Mo<sub>2</sub>N in R-3m, (10-11)-oriented surface, film thickness 4.9 Å / GGA-PBEsol / surface formation energy: 2.42 J/m^2
CuTiSn in P63mc, (10-10) surface, 15.3 Å film / PET-OMat-S (machine-learned potential) / surface formation energy: 1.36 J/m^2
monteponite (CdO), (110)-oriented surface, film thickness 10.0 Å / revPBE (remark: doubtful: it includes the strain energy of another functional's geometry) / surface formation energy: 0.95 J/m^2; vs experiment: CdO (Fm-3m): mean surface energy = 0.5 J/m² (rough surface enthalpy from heat of dissolution of powder, heat of solution calorimetry)
MgSiO<sub>3</sub> in C2/m, (100)-oriented surface, film thickness 5.2 Å / rigid-ion Morse (force field) / surface formation energy: 1.17 J/m^2